Simulation summary

r²SCAN+rVV10 run on amorphous Al71La15Ba14 oxynitride with 32% N (remark: a learned potential made the glass; this method failed its lab check; its conductivities tend to be low) finished: κAF(100 K) = 0.345 W m-1 K-1, κAF(150 K) = 0.515 W m-1 K-1, κAF(200 K) = 0.643 W m-1 K-1, κAF(250 K) = 0.735 W m-1 K-1, κAF(400 K) = 0.887 W m-1 K-1, κAF(500 K) = 0.935 W m-1 K-1
r²SCAN+rVV10 run on a-As–Se (48 at.% As and 52 at.% Se) (remark: a learned potential made the glass; this method failed its lab check; its conductivities tend to be low) finished: κAF(100 K) = 0.137 W m-1 K-1, κAF(150 K) = 0.146 W m-1 K-1, κAF(200 K) = 0.151 W m-1 K-1, κAF(250 K) = 0.153 W m-1 K-1, κAF(400 K) = 0.155 W m-1 K-1, κAF(500 K) = 0.156 W m-1 K-1
r²SCAN+rVV10 run on a-Nb0.54Ta0.37Hf0.09Ox (remark: a learned potential made the glass; this method failed its lab check; its conductivities tend to be low) finished: κAF(600 K) = 0.825 W m-1 K-1
r²SCAN+rVV10 run on a-P–Se (13 at.% P and 87 at.% Se) (remark: a learned potential made the glass; this method failed its lab check; its conductivities tend to be low) finished: κAF(600 K) = 0.142 W m-1 K-1
r²SCAN+rVV10 run on amorphous Si63Mg37 oxide (remark: a learned potential made the glass; this method failed its lab check; its conductivities tend to be low) finished: κAF(600 K) = 1.18 W m-1 K-1
r²SCAN+rVV10 run on amorphous In20As8Te72 (remark: a learned potential made the glass; this method failed its lab check; its conductivities tend to be low) finished: κAF(600 K) = 0.136 W m-1 K-1
r²SCAN+rVV10 run on a-In–Se–S (8 at.% In, 61 at.% Se and 31 at.% S) (remark: a learned potential made the glass; this method failed its lab check; its conductivities tend to be low) finished: κAF(600 K) = 0.132 W m-1 K-1
r²SCAN+rVV10 run on amorphous Si82Y18 oxynitride with 39% N (remark: a learned potential made the glass; this method failed its lab check; its conductivities tend to be low) finished: κAF(100 K) = 0.399 W m-1 K-1, κAF(150 K) = 0.586 W m-1 K-1, κAF(200 K) = 0.723 W m-1 K-1, κAF(250 K) = 0.826 W m-1 K-1, κAF(400 K) = 1.01 W m-1 K-1, κAF(500 K) = 1.08 W m-1 K-1
r²SCAN+rVV10 run on a-ZrTiOx (Zr:Ti = 61:39) (remark: a learned potential made the glass; this method failed its lab check; its conductivities tend to be low) finished: κAF(100 K) = 0.490 W m-1 K-1, κAF(150 K) = 0.720 W m-1 K-1, κAF(200 K) = 0.887 W m-1 K-1, κAF(250 K) = 1.01 W m-1 K-1, κAF(400 K) = 1.19 W m-1 K-1, κAF(500 K) = 1.25 W m-1 K-1
r²SCAN+rVV10 run on amorphous H31B27C23N19 at 2.721 g/cm³ (remark: a learned potential made the glass; the glass is under strong stress; this method failed its lab check; its conductivities tend to be low) finished: κAF(600 K) = 2.54 W m-1 K-1
r²SCAN+rVV10 run on a-Si0.54Ca0.27La0.19Ox (remark: a learned potential made the glass; this method failed its lab check; its conductivities tend to be low) finished: κAF(100 K) = 0.384 W m-1 K-1, κAF(150 K) = 0.507 W m-1 K-1, κAF(200 K) = 0.585 W m-1 K-1, κAF(250 K) = 0.640 W m-1 K-1, κAF(400 K) = 0.732 W m-1 K-1, κAF(500 K) = 0.765 W m-1 K-1
r²SCAN+rVV10 run on a-Al0.61La0.25Ti0.14Ox (remark: a learned potential made the glass; this method failed its lab check; its conductivities tend to be low) finished: κAF(600 K) = 1.19 W m-1 K-1